We ran r2SCAN+rVV10 on the etch step (*O)3Si(CH3) + HF(g) + H2O(g) → (*O)3SiF + CH4(g) + H2O(g) (HF replacing CH3, with H2O as the proton's relay) on α-SiO2 (cristobalite) (101) with 4.9 surface Si-CH3 moieties per nm² (simulation cell of 1.63 nm²) and found that its top of the slab's occupied states relative to vacuum at the end of the step, with any evolved gas removed is -7.53 eV, its lowest unoccupied energy level of the slab relative to vacuum after the reaction step and removal of any gaseous product is -0.75 eV and its Δμ⊥ per cell (outward positive, post-step minus pre-step surface, any gas product gone) is -0.20 e Å.
We ran r2SCAN+rVV10 on the etch step (*Ge)(*GeH)(*Si)SiH → the surface without it + SiH2(g) (SiH2 leaving, with its neighbour's H) on hydrogen-passivated Si0.5Ge0.5(100)-2×1 surface with a single H bonded to every dimer atom (at the Si that starts bonded to H at 1.49, Si at 2.36, Ge at 2.40 and Ge at 2.45 Å, whose 2.40 Å bond breaks, whose 2.36 Å bond breaks, whose 2.45 Å bond breaks, 1.22 nm² cell) (remark: its k-points omit Γ, so the gap may be too wide; one random arrangement of the alloy) and found that its vacuum-referenced highest occupied eigenvalue of the slab prior to the step is -5.06 eV and its slab LUMO energy vs. vacuum before the reaction step is -3.38 eV.
When the reaction O-H* + Ta(OEt)5 → O-Ta(OEt)4* + EtOH (first ligand exchange) on hydroxylated α-Al2O3(0001) surface bearing 15.3 bridging OH per nm² (in-plane supercell area of 1.37 nm²) is calculated with r2SCAN+rVV10, the position of the slab's highest filled level on the vacuum scale prior to the reaction step is -5.57 eV, the energy of the slab's lowest unoccupied state relative to the vacuum level before reaction is -0.60 eV, the highest occupied orbital energy E_HOMO of the reacted slab (vacuum level at zero, any gaseous product desorbed) is -5.02 eV and the slab LUMO energy relative to vacuum after the reaction step (any gaseous product removed) is -0.84 eV.
We ran r2SCAN+rVV10 on the reaction SiH3* → SiH2* + H* (further dissociation; following SiH3(NiPr2) → SiH3* + NiPr2*; the grafted Si is bonded to one N of the surface) on bare β-Si3N4(0001) (1.50 nm² cell) and found that its position of the slab's highest filled level on the vacuum scale prior to the reaction step is -5.35 eV, its energy of the slab's lowest unoccupied state relative to the vacuum level before reaction is -2.74 eV and its change in the slab's outward dipole per supercell on going from the initial surface to the saddle point is -0.16 e Å.
We ran r2SCAN+rVV10 on the etch step (*Si)SiF3 + F2(g) → *SiF + SiF4(g) (F2 breaking the last Si-Si back bond; once the site has reacted with 2 HF) on Si(110) surface with each topmost Si atom bonded to one H atom (simulation cell of 1.25 nm²) (remark: its k-points omit Γ, so the gap may be too wide) and found that its vacuum-referenced highest occupied eigenvalue of the slab prior to the step is -5.54 eV and its slab LUMO energy vs. vacuum before the reaction step is -3.48 eV.
We ran r2SCAN+rVV10 on the etch step (*Ge)2(*GeH)GeF + F2(g) → (*Ge)(*GeH)GeF2 + *GeF (F2 breaking the Ge-Ge back bond) on Ge(100)-(2×1), with one H on each dimer atom (1.28 nm² cell) (remark: its k-points omit Γ, so the gap may be too wide) and found that its vacuum-referenced highest occupied eigenvalue of the slab prior to the step is -5.22 eV, its slab LUMO energy vs. vacuum before the reaction step is -3.83 eV, its top of the slab's occupied states relative to vacuum at the end of the step, with any evolved gas removed is -5.59 eV and its lowest unoccupied energy level of the slab relative to vacuum after the reaction step and removal of any gaseous product is -4.16 eV.
When the etch step (*F)(*NH)AlF2 → the surface without it + AlF3(g) (AlF3 leaving; once the site has reacted with 3 HF) on bare AlN(10-10) (0.93 nm² cell) is calculated with r2SCAN+rVV10, the top of the slab's occupied states relative to vacuum at the end of the step, with any evolved gas removed is -5.66 eV, the lowest unoccupied energy level of the slab relative to vacuum after the reaction step and removal of any gaseous product is -2.60 eV and the Δμ⊥ per cell (outward positive, post-step minus pre-step surface, any gas product gone) is 0.52 e Å.
We ran r2SCAN+rVV10 on the etch step *AsH2 + *AsH → *As + AsH3(g) (AsH3 forming from AsH2 and a neighbouring AsH; once the site has reacted with 3 HCl) on clean (110) facet of GaAs (simulation cell of 1.35 nm²) (remark: its k-points omit Γ, so the gap may be too wide; the product's form varies between like surfaces) and found that its top of the slab's occupied states relative to vacuum at the end of the step, with any evolved gas removed is -6.36 eV and its lowest unoccupied energy level of the slab relative to vacuum after the reaction step and removal of any gaseous product is -4.69 eV.